First-principles data

WSiO4 (I41md), Imm2 order
functional: CHGNet 0.3.0 (machine-learned potential)
remark: doubtful: a label or description may not fit the structure that was computed
energy relative to the I41md order: -0.010 meV/atom

GeSnC (Imma)
functional: HSE06 hybrid DFT
remark: doubtful: it includes the strain energy of another functional's geometry
energy relative to the I41md order: -197.2 meV/atom

VGeO4 (Cmmm)
functional: PET-OMat-S (machine-learned potential)
energy relative to the I41md order: -0.554 meV/atom